DFT-r2SCAN predicts that BaSrPd2In4 (Amm2) has a formation energy from the elements of -0.68 eV per atom.
r²SCAN+SOC gives Ti2VCu (P4/mmm) a magnetocrystalline anisotropy K of 0.066 MJ/m³, a MAE of 0.025 meV per magnetic atom and a spin magnetization of 0.18 T.
r²SCAN+U gives Ba2CoSbO6 (#139) a Co quadrupolar coupling constant C_Q (absolute value) of 92.0 MHz, a highest pure quadrupole resonance frequency of cobalt of 19.7 MHz, a principal EFG component V_zz at the Sb site of 12.4 ×10²¹ V/m², a quadrupole asymmetry parameter for antimony of 0.00, a Sb quadrupolar coupling constant C_Q (absolute value) of 163 MHz and a highest pure quadrupole resonance frequency of antimony of 48.8 MHz.
DFT-r2SCAN gives LaYNi2Ga2 (P-3m1) a principal EFG component V_zz at the Ni site of 6.35 ×10²¹ V/m², a quadrupole asymmetry parameter for nickel of 0.00, a Ni quadrupolar coupling constant C_Q (absolute value) of 24.9 MHz, a highest pure quadrupole resonance frequency of nickel of 12.4 MHz, a principal EFG component V_zz at the Ga site of 12.9 ×10²¹ V/m² and a quadrupole asymmetry parameter for gallium of 0.00.
DFT-r2SCAN predicts that Sr2RhPtIn4 (#38) has a volume of 24.4 Å3/atom.
DFT-r2SCAN gives VRu2Ir (#1) a L* value of 85, a colour parameter a* of 0.00, a b* (CIELAB color) of -2 and a C* (CIELAB color) of 2.
DFT-HSE06 predicts that MgPt3(SO4)6 (#146) has a calculated E_g^dir of 2.17 eV.
r²SCAN+U predicts that Nd2NiO4 (Cmce) has a principal EFG component V_zz at the Ni site of 10.1 ×10²¹ V/m², a quadrupole asymmetry parameter for nickel of 0.03, a Ni quadrupolar coupling constant C_Q (absolute value) of 39.5 MHz and a highest pure quadrupole resonance frequency of nickel of 19.8 MHz.
r²SCAN+rVV10 predicts that K4Ce3MnSe8 (#166) has a calculated band gap of the insulating spin channel of 2.33 eV.
DFT-r2SCAN predicts that α-Na2S2 has a hole effective mass in the ab plane of 2.3 mₑ and an effective hole mass along the crystallographic c axis of 0.73 mₑ.
DFT-r2SCAN gives the 119Sn Mössbauer spectrum of Sc2Co2Sn (#71) an isomeric shift of Sn referred to CaSnO3 or SnO2 of 1.59 mm/s, a quadrupole splitting ΔE_Q of Sn of -1.20 mm/s, a principal EFG component V_zz at the Sn site of 12.9 ×10²¹ V/m² and a quadrupole asymmetry parameter for tin of 0.90.
DFT-r2SCAN gives Ca2Y2In3 (R-3m) a width of the hyperbolic region of 0.00 eV and an average interband ε₂ between 800 and 2500 nm of 29.
r²SCAN+rVV10 shifted to the HSE06 gap predicts that KLiThSe3 (#63) has a refractive index in the long-wavelength limit of 2.31, a high-frequency dielectric constant ε_∞ of 5.33, a refractive index at a wavelength of 589 nm of 2.46, an optical anisotropy Δn in the long-wavelength limit of 0.184, a 589 nm birefringence of 0.236 and an Abbe number V_d of 11.
DFT-r2SCAN gives Y3Mg3PdCuZn (#174) a Zn 3d orbital occupancy per atom of 9.9 and a Zn 3d-band center vs. E_F (occupied states) of -7.20 eV.
DFT-r2SCAN gives CsRbGa2As2O7 (#44) an average Cs Bader charge of 0.87 e, an average Rb Bader charge of 0.90 e, an average Ga Bader charge of 1.95 e, an average As Bader charge of 1.73 e and an average O Bader charge of -1.30 e.
DFT-r2SCAN gives La8PtAg2 (C2/m) a principal EFG component V_zz at the Ag site of 9.43 ×10²¹ V/m² and a quadrupole asymmetry parameter for silver of 0.43.